Simulation summary

crystal & symmetry & functional & result \\
\hline
La4MgAg & P4/mmm & r2SCAN & mean Bader basin volume (La) 33.1 Å³; mean Bader basin volume (Mg) 30.1 Å³; mean Bader basin volume (Ag) 32.5 Å³ \\
La2PdAu4Ga3 & P-4m2 & r2SCAN & mean Bader basin volume (La) 22.4 Å³; mean Bader basin volume (Pd) 19.8 Å³; mean Bader basin volume (Au) 24.5 Å³; mean Bader basin volume (Ga) 15.6 Å³ \\
HP-KB3O5 & C2/c & r2SCAN & mean Bader basin volume (K) 19.6 Å³; mean Bader basin volume (B) 1.3 Å³; mean Bader basin volume (O) 13.9 Å³ \\
UNi4Al & F-43m & r2SCAN & mean Bader basin volume (U) 18.8 Å³; mean Bader basin volume (Ni) 12.6 Å³; mean Bader basin volume (Al) 11.0 Å³ \\
ZrPtGe & Pnma & r2SCAN & mean Bader basin volume (Zr) 13.9 Å³; mean Bader basin volume (Pt) 21.0 Å³; mean Bader basin volume (Ge) 16.4 Å³ \\
Sc3TiIr4 & P4/mmm & r2SCAN & mean Bader basin volume (Sc) 9.6 Å³; mean Bader basin volume (Ti) 8.7 Å³; mean Bader basin volume (Ir) 23.1 Å³ \\
Ba3Sc2O6 & I4/mmm & r2SCAN & mean Bader basin volume (Ba) 23.9 Å³; mean Bader basin volume (Sc) 9.5 Å³; mean Bader basin volume (O) 15.6 Å³ \\
NaRuO3 & R-3 & r2SCAN & mean Bader basin volume (Na) 8.2 Å³; mean Bader basin volume (Ru) 10.1 Å³; mean Bader basin volume (O) 14.3 Å³ \\
K2Hg2Br5 & C2/m & r²SCAN+rVV10 & mean Bader basin volume (K) 22.4 Å³; mean Bader basin volume (Hg) 25.8 Å³; mean Bader basin volume (Br) 38.6 Å³ \\
ScMgNiGa & F-43m & r2SCAN & mean Bader basin volume (Sc) 11.3 Å³; mean Bader basin volume (Mg) 5.7 Å³; mean Bader basin volume (Ni) 22.6 Å³; mean Bader basin volume (Ga) 25.3 Å³ \\
Ta2CTeS & P3m1 & r²SCAN+rVV10 & mean Bader basin volume (Ta) 12.1 Å³; mean Bader basin volume (C) 12.0 Å³; mean Bader basin volume (Te) 28.6 Å³; mean Bader basin volume (S) 23.3 Å³ \\
BaSrPdAg & F-43m & r2SCAN & mean Bader basin volume (Ba) 27.4 Å³; mean Bader basin volume (Sr) 21.1 Å³; mean Bader basin volume (Pd) 35.8 Å³; mean Bader basin volume (Ag) 33.4 Å³ \\
Sr2Mg2Zn15 & R-3m & r2SCAN & mean Bader basin volume (Sr) 18.6 Å³; mean Bader basin volume (Mg) 6.6 Å³; mean Bader basin volume (Zn) 18.3 Å³ \\
TlPdF6 & P-1 & r2SCAN & mean Bader basin volume (Tl) 15.3 Å³; mean Bader basin volume (Pd) 12.1 Å³; mean Bader basin volume (F) 14.3 Å³ \\
Ba2LaAg5O6 & C2/m & r2SCAN & mean Bader basin volume (Ag) 18.0 Å³; mean Bader basin volume (Ba) 23.8 Å³; mean Bader basin volume (La) 18.1 Å³; mean Bader basin volume (O) 13.8 Å³ \\
Fr3Ca2I2Cl5 & I4/mmm & r²SCAN+rVV10 & mean Bader basin volume (Fr) 42.8 Å³; mean Bader basin volume (Ca) 13.2 Å³; mean Bader basin volume (I) 57.5 Å³; mean Bader basin volume (Cl) 33.5 Å³ \\